180° ferroelectric domain wall lying in the (31-40) plane of wurtzite AlN, array of kinks spaced 3.5 cells apart on an IDB*, wall moves as the kinks move
functional: DFT-r2SCAN
remark: not checked against measurements
domain wall formation energy (DWE): 272.1 mJ/m²
energy barrier for domain-wall motion by one step, per unit area: 147.5 mJ/m²
polarization jump across the domain wall: 269.3 μC cm⁻²

Ga_Pd defect 1.9 Å below the Pd(100) surface
functional: rev-vdW-DF2
remark: this method missed its lab check on pure metals
substitution energy of Ga for Pd (Ga referenced to gas-phase GaH3 minus 3/2 H2, Pd to solid Pd): -3.65 eV
seg. energy (ref. like site at depth 3.9 Å, negative favors this site): -0.06 eV

the aqueous cleavage of the Si-Ge bond of Si(GeH3)3-GeH3 (a cluster model of SiGe) by F⁻, 3 further explicit waters, etchant at 1 mol/L, associative path
functional: ωB97M-V/C-PCM//B3LYP-D4
remark: this method missed its lab check; ωB97M-V's barriers for Ge and SiGe are far above those from measured etch rates
maximum Gibbs energy rise from the reactants or any minimum to a later transition state at 25 °C: 93.9 kJ mol⁻¹
log10 of the Eyring rate constant per bond (s⁻¹) at 25 °C and 1 M etchant: -3.7

dissociative electron attachment to gas-phase YI2(OH) yielding I⁻ and YI(OH)
functional: B2GP-PLYP-D3(BJ)//ωB97X-D3(BJ)
remark: not checked against measurements
0 K thermochemical limit for the reaction: 1.00 eV

dissociative electron attachment to gas-phase IrF3(OH) yielding F⁻ and IrF2(OH)
functional: r2SCAN-D4//ωB97X-D3(BJ)
remark: not checked against measurements
0 K thermochemical limit for the reaction: 0.85 eV

gaseous TiCp2(OMe)2
functional: PBE0-D3(BJ)
dipole moment μ: 0.66 D
HOMO energy, E_HOMO: -6.13 eV
calculated HOMO–LUMO gap: 4.96 eV
E_ZPE: 667.0 kJ mol⁻¹
standard-state entropy at 298 K: 511 J/(mol K)
ω of the strongest IR band (harmonic): 824 cm⁻¹

the bcc Mo(110) / 12.5 H atoms per nm² / bcc Mo(110) junction, listed from the bottom up, close-packed rows parallel
functional: DFT-r2SCAN
remark: an idealized interface
net Bader charge per unit area of the H: -5.5 e/nm²

wurtzite BeO, substitutional nickel impurity at the beryllium site (Ni_Be), Δμ_i = 0 for all elements, relative to the elemental phases
functional: DFT-HSE06
remark: a hybrid suits this metal reservoir poorly; not checked against measurements
formation energy with the Fermi level at midgap: 4.53 eV
most stable charge state with the Fermi level at midgap: 0.00 e
formation energy at the VBM for charge state +1: 2.53 eV
formation energy at the VBM for charge state 0: 4.53 eV
formation energy at the VBM for charge state -1: 10.16 eV
formation energy at the VBM for charge state -2: 18.39 eV

amorphous Al2O3 between TiN(001) electrodes with 5.2 more O per nm², O atom (bonded to 5 Ti at 2.06 to 2.27 Å; 0.1 Å from the defect's centre; in the electrode's outer plane) at an N vacancy (in the electrode's outer plane) in a stack
functional: r2SCAN ΔSCF
remark: atoms' shifts narrowly missed their lab check; one small model of the interface; the stack has a lower, rebuilt form; includes a wider rearrangement of the stack; atoms move off their sites; the oxide's binding energies are probably too high
oxygen 1s photoelectron binding energy E_b below the Fermi level, calibrated to one experimental reference line: 530.62 eV

surface reaction CH2OH_ads → CH2_ads + OH_ads at the Al/Sc-terminated (111) surface of Al3Sc
functional: harmonic transition-state theory on r2SCAN+rVV10//rev-vdW-DF2
remark: the same calculation in rev-vdW-DF2 missed its lab check on barriers
log10(k_1/s⁻¹), forward step, T = 200 °C: 7.0
log10(k_1/s⁻¹), forward step, T = 300 °C: 8.1
log10(k_1/s⁻¹), forward step, T = 400 °C: 8.8
log10 of the reverse reaction rate per site in s⁻¹ at unit coverages and 300 °C: -10.7

surface-bound H2 on silicon-terminated CoSi2(111)
functional: optB88-vdW//rev-vdW-DF2
remark: the same calculation in rev-vdW-DF2 missed its lab check
chemisorption or physisorption energy (negative if bound): -0.06 eV

In-Ga-Zn oxide (amorphous, 1:3:2 metal atomic ratio), O atom (bonded to 2 Ga at 1.80 to 1.82 Å), quenched, defect-free, sample ID 7
functional: DFT-r2SCAN
remark: such values missed their lab check; a learned potential made the glass
¹⁷O quadrupolar coupling constant C_Q: 5.93 MHz
EFG asymmetry parameter η: 0.71

baddeleyite-type HfO2, cobalt interstitial (Co_i), charge +2, spin 1/2, about Ci symmetry, nucleus: O with 4 Hf at 2.16 to 2.27 Å, 2.61 Å from the atom with the most spin, mean of 2 alike
functional: DFT-HSE06
atomic p spin population ρ_p (PAW sphere): 0.019 electrons

single adatom of Ru at a step of type A (square microfacet) on Ru(0001), its edge row having Al in every third site
functional: transition-state theory on PBEsol
remark: the same calculation in r2SCAN+rVV10 missed its lab check on barriers; the added element's arrangement is assumed; the prefactor is assumed, and may be tenfold off
exchange rate per path for step descent at 25 °C: 14000 s⁻¹
exchange rate per path for step descent at 100 °C: 670000 s⁻¹
exchange rate per path for step descent at 250 °C: 5.5e+07 s⁻¹
exchange rate per path for step descent at 400 °C: 6.4e+08 s⁻¹

Ta3Br7 (space group Cmce, #64)
functional: r2SCAN+rVV10//rev-vdW-DF2
remark: not checked against measurements
Δ_fH at T = 298 K, harmonic, referenced to Ta(s) + Br2(g) at p(Br2) = 1 bar: -1.223 eV per atom

amorphous InGaZnO4 generated with a cooling rate of 3 K/ps, O atom (bonded to 2 In and 2 Zn; 3.13 Å from the defect) at an O vacancy holding one H (charge -1; as H on metal; the missing O was bonded to 2 In, 1 Ga and 1 Zn; nearest metals Zn at 1.7 Å, Ga at 1.7 Å, In at 2.0 Å, In at 2.3 Å and Zn at 3.2 Å)
functional: DFT-r2SCAN
remark: such values missed their lab check; a learned potential made the glass; it may ionize in a larger cell; metals trap two of the electrons, and in HSE06 such forms are almost never as stable as charge +1
¹⁷O quadrupolar coupling constant C_Q: -2.52 MHz
EFG asymmetry parameter η: 0.59